First-principles data

When C2/m Zn2V2O7(021) on F-43m AlP(110) is calculated with r2SCAN+rVV10, the separation work is 1.17 J m⁻², the shortest interfacial contact distance is 1.68 Å and the interfacial dipole shift is 1.05 eV.